DFT results

beta-Si3N4 [P63/m], interstitial B, charge +1 by r²SCAN => 4th shortest B–N interatomic distance 2.44 Å, bond-stretching force constant k between B and its 4th closest N atom -2.4 eV/Å², 5th shortest B–N interatomic distance 2.49 Å, bond-stretching force constant k between B and its 5th closest N atom -2.8 eV/Å²